[RPBE] Ru substituted at Al sites of the Al3Sc(111)/wurtzite AlN(000-1) coincidence interface, N-terminated on the AlN side, area per solute 1.16 nm², supercell with 4:13 surface cells, rotation angle 13.9°, in-plane strains in AlN of 3.2% and 3.2% (remark: the same calculation in r2SCAN missed its lab check; an idealized interface, with no sites tried inside the AlN; the conductor would break within itself first; the fracture surfaces are metastable): free-surface minus interface segregation energy per solute atom (Rice-Wang, negative = embrittling), with the solute on the Al3Sc fracture surface = 0.49 eV
[r2SCAN meta-GGA] dangling bond of O3≡Si• type near the Si(110)/SiO2 interface, 4.3 Å into the amorphous SiO2 from interface 2, total charge 0, reaction: Si-H + HCl → Si-Cl + H2 (remark: one path at one site in one model; the reactants have a lower arrangement; not checked against measurements): E_TS − E_IS = 1.00 eV, energy difference between final and initial states, E_f − E_i = -1.51 eV
[rev-vdW-DF2] unmodified gold (111), ordered monolayer of the phosphonic acid C12H24F3O3P (R-PO(OH)2 → RPO3H* + ½ H2, R = 12,12,12-trifluorododecyl) (remark: this kind of calculation missed its lab check; without the herringbone reconstruction): optimal packing density among 3.43, 3.92 and 4.58 (lowest energy per molecule) = 4.58 molecules/nm²
[RPBE//rev-vdW-DF2] Al(CH3)3_ads + WO2Cl2_ads → Al(CH3)3Cl_ads + WO2Cl_ads over W(110) (remark: this method puts whole depositions too far uphill; a pose with a barely broken bond is lower; a bond is so stretched that an adsorbate may be little more than its pieces): ΔE_rxn (species adsorbed separately) = -0.87 eV
[r2SCAN+rVV10//rev-vdW-DF2] AlH2* + CuI* -> AlH2I* + Cu* on Al/Cu-terminated θ CuAl2 (101) (remark: the same calculation in rev-vdW-DF2 missed its lab check): ΔE‡ from the separately adsorbed reactants = 0.41 eV
[LAK on r2SCAN geometries] a-InGaO (In:Ga = 1:2), O atom (bonded to 2 In and 1 Ga; 3.11 Å from the defect) at interstitial H (charge -1; as H on metal; nearest metals Ga at 1.6 Å, Ga at 1.8 Å, Ga at 2.9 Å, Ga at 3.1 Å and In at 3.2 Å) (remark: such values missed their lab check; a learned potential made the glass; usually not the lowest form at this charge; includes a lasting rearrangement of the glass): ¹⁷O quadrupolar coupling constant C_Q = 4.52 MHz
[HSE06 ΔSCF on r2SCAN+rVV10 geometries] bare GaN(10-10) surface, surface Ga atom (bonded to 3 N, and to N of the adsorbate; 0.1 Å below the adsorbate-free surface's top heavy atom) beside reacted NF3 (split into N2 (with N from the slab, on Ga) and 3 × F (on Ga)), adsorbate coverage of 1.01 per nm² (remark: its lab check passed, but had no case like this; its calibration, in a metal, may not carry over; other products may be lower): Ga 2p3/2 binding energy (referenced to the vacuum level of the adsorbate-free surface, calibrated to one measured line) = 1122.78 eV
[r2SCAN ΔSCF on r2SCAN+rVV10 geometries] clean (-111) face of HfO2 in the monoclinic phase, Si atom (in C3H9OSi; bonded to O and 3 C) of reacted SiMe3(OH) (split into C3H9OSi (on Hf) and H (on O)), adsorbate coverage of 0.76 per nm² (remark: its lab check passed, but had no case like this; other products may be lower): Si 2p3/2 binding energy (referenced to the vacuum level of the adsorbate-free surface, calibrated to one measured line) = 105.43 eV